Calculated properties

Task: estimate the HSE06 on r²SCAN geometries result for an O atom (bonded to 3 In and 1 Zn; 3.64 Å from the defect) at an O vacancy with one H 2.8 Å away (charge -1; as H on metal; the missing O was bonded to 2 Ga and 2 Zn; the metals nearest to the vacant site are Ga at 1.5 Å, Ga at 1.6 Å, Zn at 2.5 Å, Zn at 2.8 Å and Ga at 3.6 Å) in low-density non-crystalline InGaZnO$_{4}$ (mass density 5.24 g/cm³) (remark: such values missed their lab check; a learned potential made the glass; metals trap two of the electrons, and in HSE06 such forms are almost never as stable as charge +1; the sign means little, as η is near 1).
Answer: ¹⁷O NMR quadrupolar coupling parameter C_Q 2.54 MHz

Task: estimate the r²SCAN+rVV10 result for the band of the antisymmetric Ge-O stretch of OH bonded to Ge (one mode per cell) at the reacting site before the step Ge-O-H* + HfCl4 → Ge-O-HfCl3* + HCl (earlier: GeCl4 binds at O-H and loses Cl as HCl, then H2O replaces the grafted group's Cl with OH, releasing HCl (three times)) on α-cristobalite SiO2(101) with 4.9 single silanols per nm² (1.6 nm² cell).
Answer: d$_{avg}$ of the bonds involved in the stretching mode 1.749 Å, Cartesian interatomic force constant along the bond 24.6 eV/Å² and fraction of the band's vibrational character from the assigned motion 74 %

Task: estimate the r²SCAN+rVV10 result for a regular Al-O bond near the interface of amorphous Al2O3 on amorphous Si3N4 (1.1 Å into the amorphous Al2O3 from interface 1, total charge 0, reaction: Al-O + H2 → Al-H + H-O) (remark: one path at one site in one model; not checked against measurements).
Answer: forward barrier height 1.54 eV, reverse activation energy 0.45 eV and energy difference between final and initial states, E$_{f}$ − E$_{i}$ 1.09 eV

Q: What does hybrid DFT (HSE06) give for a pair made of silicon on the carbon site and a gallium dopant on a silicon site in 4H-silicon carbide (minimum-energy configuration at every charge state) (remark: not checked against measurements)?
A: The lowest principal value of the force dipole tensor at defect charge q = 0 (positive when it dilates the crystal) is 18.5 eV, the second-largest principal component of the elastic dipole tensor for charge state 0 (positive if the defect expands the lattice) is 29.4 eV and the maximum eigenvalue of the elastic dipole tensor P$_{ij}$ for q = 0 (positive = expansive) is 30.5 eV.

Task: estimate the LAK on r²SCAN geometries result for a Ga atom (bonded to 6 O at 1.89 to 2.24 Å) in amorphous In-Ga-Zn oxide (In:Ga:Zn = 1:4:1) (defect-free, quenched sample 8) (remark: such values missed their lab check; a learned potential made the glass).
Answer: ⁷¹Ga quadrupolar coupling constant C_Q -19.9 MHz

Task: estimate the r²SCAN+rVV10 result for a freestanding (0001)-oriented film of wurtzite AlN (P63mc, 2 cation layers thick) (2×2 supercell, 3 F⁻ adsorbed on the positive surface and as many H⁺ on the negative surface per 33 Å² cell) (remark: not checked against measurements).
Answer: expansion (+) or contraction (−) of the 1–2 cation layer spacing relative to bulk (numbering starts at the face the polarization points toward) -2.1 %

Q: What does PBEsol ΔSCF on r²SCAN+rVV10 geometries give for a C atom (bonded to O and 2 C, and to P of the surface) of intact adsorbed hexafluoroacetylacetone (enol) on pristine InP(110) (coverage 0.68 × 10¹⁴ cm⁻²) (remark: not checked against measurements)?
A: The BE(C 1s) minus that of C bonded to O and 2 C in H(hfac) gas with non-H neighbors at 1.31, 1.36 and 1.52 Å is -2.47 eV.

Q: What does r²SCAN molecular dynamics give for the recoil ejection of Ni from the surface of bare NiAl(110) (kick along the outward normal to the Ni atom, which has 4 Ni-Ni and 6 Ni-Al bonds to the surface and lies 0.17 Å below the highest atom, 0.92 nm² cell at 0 K, one trajectory after a recoil of 6.227 eV)?
A: The vertical rise Δz of Ni at 129.4 fs is 3.52 Å and the vertical rise Δz of Ni at 180.05 fs is 4.03 Å.